r2SCAN+rVV10 predicts that tricarbonyl(trimethylenemethane)ruthenium adsorbed on a full inhibitor layer of butanethiol (bound by BuSH → C4H9S* + H*; 0.8 per nm²) on bare amorphous HfO2 surface (surface cell area 1.19 nm²) (remark: one patch of a glass that a learned potential made) has a closest O···Hf contact, O of the molecule to Hf of the surface of 2.38 Å, a height of the precursor's Ru relative to the undisturbed layer's topmost non-H atom of 0.2 Å and a net Bader charge of the adsorbed molecule of 0.00 e.